DFT results

4H-SiC, Se_C center, 4H polytype, hexagonal (h) C site, neutral, 1e20 defects/cm³, averaged over directions by PBEsol (partly with r²SCAN force constants) + T-matrix and Boltzmann transport (remark: the same calculation in r2SCAN missed its lab check; from a small supercell, whose images affect the defect strongly) -> lattice thermal conductivity at 300 K (free paths limited by boundaries to 20 nm) 23.1 W/(m K), lattice thermal conductivity at 300 K (free paths limited by boundaries to 100 nm) 45.5 W/(m K), lattice thermal conductivity at 300 K (free paths limited by boundaries to 1000 nm) 74.3 W/(m K)